Compound	Case	Theory	Remark	Result
In vacancy near the interface of Al2O3 on an In-terminated InP(001) surface	interface 1 (Al2O3 on the upper cation-terminated (001) face of InP), 1.2 Å into InP, bonded to 2 O + 2 P	HISS	one site in one model; a metastable level in HSE06; the defect moves or rebonds away from this site; includes a wider rearrangement of the stack; not converged with the cell's size; a charge may be bound only by the small cell; the same calculation in HSE06 missed its lab check	E_t − E_v (+2/+1), InP 0.48 eV
a P vacancy near the interface of HfO2 on In-terminated InP(001)	2.0 Å into the InP from interface 2, the lower cation-terminated (001) face of InP against HfO2, at a site bonded to 4 In	HSE06	one site in one model; one charge is only metastable; includes a wider rearrangement of the stack; this method missed its lab check	E_t − E_v (-1/-2), InP 1.82 eV; energy from the -1/-2 defect transition level up to the InP CBM -0.49 eV; thermodynamic transition level ε(-1/-2) relative to the valence band maximum of amorphous HfO2 3.35 eV; trap depth below the conduction band of amorphous HfO2, -1/-2 transition 2.20 eV